Simulation summary

According to DFT-r2SCAN, Nb5VS8 (#53) has a net moment of 0.00 μB/atom.

According to DFT-r2SCAN, ZrNbWN5 (#62) has a net moment of 0.00 μB/atom.

At the r2SCAN+rVV10 level, the (011) surface plane of NaBiTc2O6 (#31) shows a surface energy of 1.23 J/m2.

According to DFT-HSE06, LiInSi2N4 (#7) has a calculated least direct gap of 4.45 eV and a density of 4.50 g/cm³.

According to r2SCAN+rVV10, ZnSnN2 (P3m1) has a shear modulus of 77 GPa and a Young's modulus of 203 GPa.

At the r2SCAN+U level, Cu3Mg2SbO6 (#193) shows a density of 5.32 g/cm³.

At the DFT-HSE06 level, yttrium arsenide (#216) shows a calculated least direct gap of 2.28 eV, a calculated band gap with spin-orbit coupling of 2.23 eV, a density of 4.05 g/cm³ and an energy above competing phases of 565 meV/atom. Measurements on YAs (cubic, Fm-3m) find a density of 5.59 g/cm³.

According to r2SCANh, BaNiO3-type barium zirconium selenide has a net moment of 0.00 μB/atom.

According to DFT-r2SCAN, triiron boride (#86) has a volume of 9.9 Å³/atom.

According to r2SCAN+rVV10, Cu3Ga2Sb3 (P3) has an energy of formation of -0.09 eV/atom.

At the r2SCAN+U level, BaFe(AsO4)2 (C2/m) shows a net moment per magnetic atom with spins free to turn of 0.00 μB.

According to DFT-r2SCAN, LuSc3O6 (#166) has a net moment of 0.00 μB/atom.